formula & symmetry & functional & remark & energy of mixing ΔE$_{mix}$ (reference states: MgMnSi and MgMnGe, both in space group P4/nmm) [meV atom⁻¹] & VRH Poisson's ratio & polycrystalline P-wave velocity [km/s] & transverse elastic wave velocity in the polycrystal [km/s] & Debye temperature from elastic wave velocities [K] \\
\hline
Mg$_2$Mn$_2$SiGe & #74 & GGA-PBEsol & not the ground state & 1.856 & 0.262 & 6.024 & 3.421 & 454.9 \\